When Au3Ag7 [C2/m] is calculated with EAM (force field), the bulk modulus B is 117 GPa. We ran MACE-MPA-0+D3(BJ) (machine-learned potential) on SrCa2O3 [P-3m1] and found that its bulk modulus B is 106 GPa. We ran PET-MAD-S 1.6 (machine-learned potential) on ordered Zr3Se0.5S1.5 [Amm2] and found that its bulk modulus B is 70 GPa. We ran GGA-PBEsol on W3SiGe5 [C2] and found that its bulk modulus B is 198 GPa. We ran PET-OMat-S (machine-learned potential) on ordered Ru2Si0.75Ge0.25 [Pm] and found that its bulk modulus B is 249 GPa. We ran GGA-PBEsol on Al2BP2As [I-4m2] and found that its bulk modulus B is 98 GPa. When GdScO3 [P21/m] is calculated with MACE-MPA-0 (machine-learned potential), the bulk modulus B is 76 GPa. When CsLiCdO2 [C2/m] is calculated with HSE06 hybrid DFT, the bulk modulus B is 46 GPa. When KLiTe [P4/nmm] is calculated with HSE06 hybrid DFT, the bulk modulus B is 21 GPa. We ran r2SCAN meta-GGA on Ti2Mn3Si [P63/mmc] and found that its bulk modulus B is 225 GPa. We ran PET-OMat-S+D3(BJ) (machine-learned potential) on ordered Mg0.75Zn0.25SiN2 [C2] and found that its bulk modulus B is 182 GPa. When Ir4Ni2Pd3 [Immm] is calculated with PET-OMat-S (machine-learned potential), the bulk modulus B is 234 GPa. When LaIr2SiGe [I2_12_12_1] is calculated with PET-MAD-S 1.6 (machine-learned potential), the bulk modulus B is 135 GPa. When In5GaAs2Sb4 [C2] is calculated with GGA-PBEsol, the bulk modulus B is 48 GPa. When Cd3Zn3S4Se2 [Cm] is calculated with PET-OMat-S (machine-learned potential), the bulk modulus B is 55 GPa. When UPO4Cl [Cmcm] is calculated with GGA-PBEsol, the bulk modulus B is 116 GPa. When Ta2V [P4/mmm] is calculated with MACE-MPA-0 (machine-learned potential), the bulk modulus B is 188 GPa. We ran GGA-PBEsol on AuAg6In2 [C2/m] and found that its bulk modulus B is 111 GPa. When TlGeSbBr6 [P312] is calculated with PET-OMat-S (machine-learned potential), the bulk modulus B is 13 GPa. We ran MACE-MPA-0 (machine-learned potential) on Mg2Rh2Si [P4/mbm] and found that its bulk modulus B is 110 GPa. When ordered Bi2Se0.5STe1.5 [Pm] is calculated with PET-MAD-S 1.6+D3(BJ) (machine-learned potential), the bulk modulus B is 31 GPa. We ran HSE06 hybrid DFT on LaPt4Ni [P6/mmm] and found that its bulk modulus B is 187 GPa. When Ti8ZnSb2 [C2/m] is calculated with GGA-PBEsol, the bulk modulus B is 115 GPa. We ran GGA-PBEsol on Sc3PtNi2 [P4/mmm] and found that its bulk modulus B is 129 GPa.